DFT results

| Crystal | Symmetry | System | Functional | Surface energy [J/m2] |
|---|---|---|---|---|
| Ta4RuN3(10-12) slab | P-6m2 | - | r2SCAN meta-GGA | 2.9 |
| TlNi14Nb4Te2(001) slab | I4/mmm | non-spin-polarized | r2SCAN meta-GGA | 0.2 |